DFT results

At the r²SCAN+U+rVV10 level, schafarzikite-type NiO₄Sb₂ (remark: without scattering by spins) shows a lattice thermal conductivity along a at 300 K by the Boltzmann equation in r2SCAN+U of 2.46 W/(m K), a lattice thermal conductivity along b at 300 K by the Boltzmann equation in r2SCAN+U of 2.46 W/(m K), a lattice thermal conductivity along c at 300 K by the Boltzmann equation in r2SCAN+U of 3.12 W/(m K), a mean lattice thermal conductivity with one isotope of each element at 300 K by the Boltzmann equation in r2SCAN+U of 2.71 W/(m K) and a lattice thermal conductivity in its best direction at 300 K by the Boltzmann equation in r2SCAN+U of 3.12 W/(m K). According to r²SCAN+U, manganese(II) tellurite (MnTeO₃) (Pnma, No. 62) (remark: without scattering by spins) has a lattice thermal conductivity along a at 300 K by the Boltzmann equation in r2SCAN+U of 2.26 W/(m K), a lattice thermal conductivity along b at 300 K by the Boltzmann equation in r2SCAN+U of 2.78 W/(m K), a lattice thermal conductivity along c at 300 K by the Boltzmann equation in r2SCAN+U of 2.04 W/(m K), a lattice thermal conductivity in its best direction at 300 K by the Boltzmann equation in r2SCAN+U of 2.78 W/(m K) and a mean lattice thermal conductivity with one isotope of each element at 300 K by the Boltzmann equation in r2SCAN+U of 2.38 W/(m K).